DFT results

the gas-phase dissociative ionization e⁻ + Se(SiMe3)F → SeF⁺ + SiMe3 + 2 e⁻ was studied in B2GP-PLYP-D3(BJ)//ωB97X-D3(BJ) (remark: not checked against measurements), where its thermochemical threshold energy at 0 K equals 13.08 eV.
the 180° domain wall on (010) in polar orthorhombic (Pca21) Hf0.625Zr0.375O2 (with the tetragonal pattern reversed and the polar layers in register, which is locally Pbca, one random arrangement of 168 sites) was studied in r2SCAN on r2SCAN+rVV10 geometries (remark: not checked against measurements), where its wall energy equals -21 mJ/m² and its mean barrier for the wall to move one step, held flat (with oxygen crossing the cation plane) equals 253 mJ/m².
the gas-phase reaction SiF3(OSiH3) → SiF2(OSiH3) + F was studied in a collision-limit estimate on PBE0-D3(BJ) (remark: not checked against measurements), where its log10 of an upper bound on the high-pressure rate constant in s⁻¹ (200 °C) equals -54.9, its log10 of an upper bound on the high-pressure rate constant in s⁻¹ (300 °C) equals -42.2 and its log10 of an upper bound on the high-pressure rate constant in s⁻¹ (400 °C) equals -33.4.
Within vdW-DF2, CF adsorbed on Ir(111), with a quarter layer of O in fcc hollows (2×2) (coverage 0.98 per nm², intact) (remark: at best metastable, as a reacted form is lower in r2SCAN+rVV10; a bond of the surface opens) is found to have a shortest bond from adsorbate C to surface O of 1.24 Å.
V_O in amorphous In-Ga-Zn-O (In:Ga:Zn = 3:1:1 at. ratio) (site-averaged) was studied in HSE06 (relaxed in HSE06) (remark: a learned potential made the glass; not checked against measurements; the RPA puts such levels lower in energy; leaves out sites that trap nothing, so probably too deep for the whole film; some of its traps are shallow in r2SCAN, and may ionise in a larger cell), where its transition level below conduction band (+2/0) equals -0.28 eV, its transition level below conduction band (+2/0, after any downhill hop at each charge) equals -0.46 eV and its transition level below conduction band (+2/0, with both charges kept at one site) equals -0.20 eV.
SiMe3Cl adsorbed on Si(100)-(2×1), with one F on each dimer atom (intact molecule, surface coverage 0.85 nm^-2) was studied in RPBE-D3//r2SCAN+rVV10 (remark: not checked against measurements), where its adsorption energy (negative if bound) equals -0.33 eV.
a slab model of the orthorhombic Pca21 ZrO$_2$ (111) surface (free-standing, 5 cation layers) (polar axis along c, 4 HF adsorbed on each surface per 46 Å² cell) was studied in one-shot HSE06 on r2SCAN+rVV10 orbitals and geometries (remark: not checked against measurements; some molecules are loosely bound and turn easily; sensitive to the arrangement of H), where its change in ionisation energy from the bare film (from the bulk band edge, mean of both faces) equals 0.27 eV.
Within r2SCAN+rVV10, the etch step (*Si)2GeF2 + F2(g) → (*Si)GeF3 + *SiF (F2 breaking the Ge-Si back bond; once the site has reacted with 1 F2) on 2×1-reconstructed Si$_{0.5}$Ge$_{0.5}$(100) surface, one F per dimer atom (starting geometry around one Ge atom: Ge-F bonds of 1.72 and 1.77 Å, Ge-Si bonds of 2.39 and 2.40 Å, in a cell of 1.22 nm²) (remark: not checked against measurements; one random arrangement of the alloy) is found to have a reaction energy (from the separated reactants to the product) of -6.64 eV and a reaction energy (from the separated reactants to the product, at the best site found) of -6.91 eV.
S on O's site in rutile SnO2 (space group P42/mnm) was studied in HSE (remark: a further charge may be stable), where its highest stable charge equals 6 e and its lowest stable charge equals 0.00 e.
Within PBEsol ΔSCF on r2SCAN+rVV10 geometries, an O atom (in C6H15O3Si; bonded to C and Si) of reacted Si(OEt)4 (split into C6H15O3Si (on Al and Ru) and C2H5O (on Al and Ru)) on clean (110) surface of RuAl (adsorption density 1.00 nm⁻²) (remark: not checked against measurements; other products may be lower; the hole is probably overscreened in this small cell) is found to have a core-level O 1s binding-energy shift (relative to O bonded to C and Si in gaseous Si(OEt)4, after adding the adsorbate-free surface's work function) of -0.70 eV.
Within harmonic transition-state theory on rev-vdW-DF2, the reaction H2* + I* → HI* + H* on Si-terminated hexagonal MoSi2(10-11) (remark: this method missed its lab check on barriers; the surface itself rearranges; DFT didn't follow the whole path) is found to have a log10 of the forward rate constant in s⁻¹ (200 °C, per site at unit coverages) of -2.0, a log10 of the forward rate constant in s⁻¹ (300 °C, per site at unit coverages) of 0.1 and a log10 of the forward rate constant in s⁻¹ (400 °C, per site at unit coverages) of 1.5.
Cu (space group Fm$\bar{3}$m, no. 225) ([111] tensile test at a constant confining pressure of 4 GPa, other stresses relaxed, stress and strain measured from the hydrostatically compressed state) was studied in r²SCAN (remark: past the first instability in r2SCAN), where its transverse strain (perpendicular to the load and to [1-10], at 22.5% tensile strain) equals -3.1 %, its transverse strain (perpendicular to the load and to [1-10], at 25% tensile strain) equals -3.3 %, its transverse strain (perpendicular to the load and to [1-10], at 27.5% tensile strain) equals -3.5 % and its transverse strain (perpendicular to the load and to [1-10], at 30% tensile strain) equals -3.7 %.
A Ga atom (bonded to 4 O; 3.92 Å from the defect) at an O vacancy holding one H (charge +1; as H on metal; the missing O was bonded to 3 In; nearest metals In at 2.1 Å, In at 2.2 Å, In at 2.3 Å, In at 3.5 Å and In at 3.8 Å) in a-In–Ga–Zn–O with cation ratio In:Ga:Zn = 10:1:1 was studied in LAK on r2SCAN geometries (remark: such values missed their lab check; a learned potential made the glass), where its quadrupole coupling C_Q of ⁷¹Ga equals 16.2 MHz.
the gas-phase dissociation Si(NEt2)(OMe)2⁺ → Si(NEt2)(OMe) + OCH3⁺ (rearranged) was studied in ωB97M-V//ωB97X-D3(BJ) (remark: not checked against measurements), where its dissociation energy at 0 K equals 4.37 eV.
Within optB88-vdW//rev-vdW-DF2, Zn(C2H5)2 adsorbed on Mo(110) precovered with 3.6 C2H5 per nm² (1.12 nm² cell) (remark: the same calculation in rev-vdW-DF2 missed its lab check on clean surfaces; the layer rearranges into a higher form than its reference, and a lower one may exist; an adsorbed state may be short-lived; it may split as it lands) is found to have a change in adsorption energy from the clean surface (positive if weaker) of 0.44 eV.
the Mo(CO)6 + bare rutile TiO2(110) system (molecular adsorption, coverage 0.87 nm⁻²) was studied in r2SCAN+rVV10 (remark: not checked against measurements; depends on the slab's thickness), where its adsorption energy (negative if bound) equals -0.89 eV.
The reaction C2H3O2* + H2O → AcOH + OH* at a full inhibitor layer of acetic acid (bound by AcOH → C2H3O2* + ½ H2; 7.6 per nm²) on bare Ru(0001) (1.57 nm² cell, gas at 10 Pa) was studied in transition-state theory on rev-vdW-DF2//r2SCAN+rVV10 (remark: r2SCAN+rVV10 missed its lab check on layers' densities and losses; includes a rearrangement of the surface), where its log10 of the net rate per site in s⁻¹, ignoring competing reactions (150 °C) equals -9.4, its log10 of the net rate per site in s⁻¹, ignoring competing reactions (250 °C) equals -6.7, its log10 of the net rate per site in s⁻¹, ignoring competing reactions (350 °C) equals -5.3 and its log10 of the net rate per site in s⁻¹, ignoring competing reactions (450 °C) equals -4.4.
Within rev-vdW-DF2, subsurface carbon occupying an interstitial position in Nb(110) (1.6 C atoms/nm², lowest-energy site within 2.15 Å below the surface) is found to have a largest displacement of a host atom of 0.65 Å and a strain energy of the host lattice of 1.02 eV.
Within r2SCAN+rVV10 on r2SCAN geometries, an extra In atom in hydrogenated amorphous silicon carbide (SiC:H) with 42% H (charge 0, mean over cells' lowest sites) (remark: not checked against measurements; the glass is a bond-switching model) is found to have a solution energy (against bulk In) of 1.87 eV and a solution energy (against a free In atom) of -0.77 eV.
An O atom (bonded to 2 In and 2 Ga at 1.89 to 2.63 Å) in a-InGaZnO$_4$ (low density, 5.24 g/cc) (undefected host, quenched structure no. 4) was studied in LAK on r2SCAN geometries (remark: such values missed their lab check; a learned potential made the glass), where its quadrupole coupling C_Q of ¹⁷O equals 2.35 MHz.
CaAuCd (space group Pnma) (r2SCAN structure, axes b < a < c) was studied in LAK, where its ballistic conductance per area (across the (001) plane) equals 0.418 ×10¹⁵ S/m², its ballistic conductance per area (across the (100) plane) equals 0.388 ×10¹⁵ S/m², its ballistic conductance per area (across the (010) plane) equals 0.457 ×10¹⁵ S/m², its ballistic conductance per area (across the (110) plane) equals 0.477 ×10¹⁵ S/m², its ballistic conductance per area (across the (101) plane) equals 0.407 ×10¹⁵ S/m² and its ballistic conductance per area (across the (011) plane) equals 0.476 ×10¹⁵ S/m².
The reaction Si-N + HF → Si-F + H-N of one molecule with one Si-N bond in hydrogenated amorphous SiCN with 39 atomic percent hydrogen (simulated as Si$_{36}$N$_{22}$C$_{28}$H$_{54}$) (single reaction site chosen for low E$_{product}$, 1.79 Å bond, first shell of attacked Si: 4 N, of leaving N: 3 Si, θ at N = 112° and 127° relative to the bond) was studied in r2SCAN+rVV10 (remark: the glass is a bond-switching model; the molecule splits at another bond first), where its zero-point correction to the reaction energy (from the free gas and the empty glass) equals 0.13 eV.
Within LAK on r2SCAN geometries, an O atom (bonded to 1 In and 3 Zn at 1.95 to 2.12 Å) in a-In–Ga–Zn–O with cation ratio In:Ga:Zn = 1:1:4 (undefected host, quenched structure no. 3) (remark: such values missed their lab check; a learned potential made the glass) is found to have a quadrupole coupling C_Q of ¹⁷O of 1.37 MHz.
CHCHCHCHC adsorbed on the N/Ti-terminated TiN(100) surface was studied in r2SCAN+rVV10//rev-vdW-DF2 (remark: the same calculation in rev-vdW-DF2 missed its lab check), where its formation energy (against CH4(g) and H2(g)) equals 8.28 eV.